At the harmonic transition-state theory on RPBE//rev-vdW-DF2 level, the reaction Co(iPr-dad)2* → Co(CH3CH(CH3)NCHCNCH(CH3)CH3)(iPr-dad)* + H* on Si-terminated CoSi2(111) precovered with 4.0 CH3 per nm² (1.49 nm² cell, iPr-dad: 1,4-diisopropyl-1,4-diazabutadiene) (remark: the layer rearranges into a higher form than its reference, and a lower one may exist; any barrier to entering the layer is left out; may be too fast, as any rise to the separated fragments isn't counted) shows a log10(s_r) at 300 °C, with s_r the reactive sticking coefficient without blocking by the layer of -25.6.
At the HSE06 on r2SCAN geometries level, an O atom (neighbours Zn at 2.16 Å (which has 5 O), In at 2.27 Å (6 O), In at 2.28 Å (5 O), In at 2.28 Å (5 O), In at 2.34 Å (5 O); 2.38 Å from the defect) at an O vacancy holding one H (charge +1; as H on metal; the missing O was bonded to 3 In; nearest metals In at 2.0 Å, In at 2.3 Å, In at 2.4 Å, In at 3.1 Å and In at 3.2 Å) in indium zinc oxide (amorphous, 2 In per 1 Zn) (remark: such values missed their lab check; a learned potential made the glass; the structure isn't a minimum in HSE06; the sign means little, as η is near 1) shows a ¹⁷O NMR quadrupolar coupling parameter C_Q of -1.86 MHz and a quadrupolar asymmetry of 0.98.